Crystal & Space group & Functional & Remark & Result \\
\hline
C9H14GdN3O10 & P-1 & r2SCAN+rVV10 & - & nearest-neighbour H–O distance 0.97 Å; nearest-neighbour H–C distance 1.09 Å; nearest-neighbour C–O distance 1.23 Å; nearest-neighbour N–C distance 1.33 Å; nearest-neighbour Gd–O distance 2.37 Å \\
Zr2Cu & I4/mcm & r2SCAN & - & L* value 82; CIELAB a* 2; colour coordinate b* 6; C*ab 6 \\
KPaGeO5 & C2/c & r2SCAN & - & potassium electric field gradient (Vzz) 2.92 ×10²¹ V/m²; asymmetry parameter η of the K EFG tensor 0.84; absolute value of eQV_zz/h at the potassium nucleus 4.25 MHz; highest NQR transition frequency for K 2.37 MHz; protactinium electric field gradient (Vzz) 37.9 ×10²¹ V/m²; asymmetry parameter η of the Pa EFG tensor 0.32 \\
K2BiF5 & Pnma & r2SCAN & - & energy spacing of the two uppermost valence bands 0.00 eV \\
ZrNI & R-3m & HSE06 & - & calculated minimum vertical gap between the valence and conduction bands 2.75 eV; calculated band gap in the presence of spin-orbit coupling 1.07 eV; calculated direct gap Eg,dir with spin-orbit coupling included 2.31 eV \\
V6Mo5Mn & Immm & r2SCAN & - & formation energy from the elements -0.12 eV atom⁻¹ \\
La2HfIr4Ge3 & P-4m2 & r2SCAN & - & nearest-neighbour Ir–Ge distance 2.50 Å; nearest-neighbour Hf–Ir distance 2.64 Å; nearest-neighbour La–Ge distance 3.23 Å \\
C12H17AlK4O18 & P-1 & r2SCAN+rVV10 & - & hole eff. mass (4° from c) 2.4 m_0; m* of holes at 15° from the normal to (100) 8.2 m_0 \\
ZnGa5Al6 & C2/m & r2SCAN & - & formation energy from the elements 0.08 eV atom⁻¹ \\
LiTaSiO5 & C2/c & r2SCAN & - & pressure coefficient of the band gap dE_g/dP 24.6 meV/GPa; calculated change in band gap per unit volumetric strain -3.44 eV; calculated logarithmic volume derivative of the minimum direct bandgap -3.44 eV; bulk modulus (K) 140 GPa \\
BeSiAsP & I212121 & r2SCAN & - & Eg (r2SCAN, no SOC) 1.16 eV \\
SiTeI & C2/m & r2SCAN+rVV10 & - & mean Bader charge on silicon atoms 0.97 e; mean Bader charge on tellurium atoms -0.46 e; mean Bader charge on iodine atoms -0.50 e \\
Tl2Ti2O5 & C2/m & r2SCAN shifted to the HSE06 gap & - & n (E ∥ b, λ = 589 nm) 2.29; n (λ = 589 nm, E at 41° to a) 2.31; refractive index (589 nm, 34° from c) 2.51 \\
Nd(NO3)(SO4)·3H2O & P21/m & r2SCAN+rVV10 & - & second-order elastic constant C44 21.4 GPa; second-order elastic constant C55 16.3 GPa; second-order elastic constant C66 21.9 GPa; second-order elastic constant C15 1.3 GPa; second-order elastic constant C25 -7.0 GPa; second-order elastic constant C35 -1.7 GPa \\
BaAg4Cu3F12 & Im-3 & r2SCAN+U & - & nearest-neighbour Cu–F distance 1.90 Å; nearest-neighbour Ag–F distance 2.37 Å; nearest-neighbour Ba–F distance 3.07 Å \\
NaH2PO4·2H2O & P212121 & r2SCAN & - & H 1s electron count per atom (filled states) 0.4; occupied H 1s band centre relative to the VBM -6.25 eV; P 3p electron count per atom (filled states) 1.1; occupied P 3p band centre relative to the VBM -4.93 eV; O 2p electron count per atom (filled states) 5.0; occupied O 2p band centre relative to the VBM -2.63 eV \\
Ca4GeI4 & C2/m & r2SCAN+rVV10 & - & average electron effective mass 0.49 m_0 \\
Ca2TlN & Cmcm & r2SCAN & - & R(450 nm) 37 %; R(550 nm) 39 %; R(633 nm) 51 %; R(650 nm) 54 % \\
BaInSn & P3m1 & r2SCAN & - & Ba 5p electron count per atom (filled states) 6.0; centroid of the occupied Ba 5p PDOS (EF = 0) -14.06 eV; In 5s electron count per atom (filled states) 1.3; centroid of the occupied In 5s PDOS (EF = 0) -5.75 eV; In 5p electron count per atom (filled states) 2.5; centroid of the occupied In 5p PDOS (EF = 0) -2.46 eV \\
Sc6PdZn3 & P21/m & r2SCAN & - & mean Bader charge on scandium atoms 1.30 e; mean Bader charge on palladium atoms -2.44 e; mean Bader charge on zinc atoms -1.80 e \\
EuPd2Al3 & P6/mmm & r2SCAN & - & (ρλ)_max (worst transport axis) 18.5 ×10⁻¹⁶ Ω m²; spin polarization of the current -32 % \\
Y3Mg3Rh2Cu & P-62m & r2SCAN & - & (ρλ)_max (worst transport axis) 28.6 ×10⁻¹⁶ Ω m² \\
Cs2KCmCl6 & Fm-3m & HSE06 & - & calculated bandgap energy 6.11 eV \\
Sc6Ag2Al & Immm & r2SCAN & - & volume 22.1 Å³ per atom \\
Tl4HgF4 & I4/m & r2SCAN+rVV10 shifted to the HSE06 gap & - & n(0) 2.27; ε∞ 5.16; real refractive index (589 nm) 2.43; long-wavelength birefringence 0.046; refractive-index anisotropy at 589 nm 0.072; direct absorption onset at α = 1 μm⁻¹ 3.27 eV \\
Mo2(PO4)(P2O7) & C2 & r2SCAN+U & - & pressure coefficient of the band gap dE_g/dP -4.5 meV/GPa; calculated change in band gap per unit volumetric strain 0.34 eV; calculated logarithmic volume derivative of the minimum direct bandgap 0.32 eV; log-log slope of magnetic moment versus volume 0.13; bulk modulus (K) 76.4 GPa \\
Y2GaSn & P21/m & r2SCAN & metallic, and in good metals electrons carry most of the heat & bulk/shear modulus ratio 1.47; speed of sound (longitudinal) 4.82 km s⁻¹; transverse speed of sound 2.88 km s⁻¹; vm 3.18 km s⁻¹; Debye temperature 321 K; κL,min 0.68 W/m-K \\
La2Co & C2/m & r2SCAN & - & Re εr at 633 nm wavelength 0.27; dielectric loss factor ε″ at 633 nm wavelength 25 \\
MgRu6As4 & P-6m2 & r2SCAN & - & Re εr at 633 nm wavelength 0.44; dielectric loss factor ε″ at 633 nm wavelength 22 \\
CuZr6N4 & Cmcm & r2SCAN & - & unscreened free-carrier plasma energy ħω_p 2.90 eV; minimum unscreened plasma energy over polarizations 2.67 eV; lowest bulk plasmon energy 15.70 eV; −Re(ε)/Im(ε) at a wavelength of 633 nm 0.24; solar-weighted absorptance of an optically thick sample 42 %; T_lum (film thickness 10 nm) 28 % \\
Y6SiAs2Se3 & C2/m & r2SCAN & - & average QTAIM atomic volume of Y 15.9 Å3; average QTAIM atomic volume of Si 33.8 Å3; average QTAIM atomic volume of As 33.2 Å3; average QTAIM atomic volume of Se 32.9 Å3 \\
Hf4SiC2S & P-6m2 & r2SCAN & - & Hf 5d electron count per atom (filled states) 3.0; centroid of the occupied Hf 5d PDOS (EF = 0) -3.71 eV; Si 3p electron count per atom (filled states) 2.8; centroid of the occupied Si 3p PDOS (EF = 0) -2.94 eV; C 2p electron count per atom (filled states) 3.3; centroid of the occupied C 2p PDOS (EF = 0) -3.82 eV \\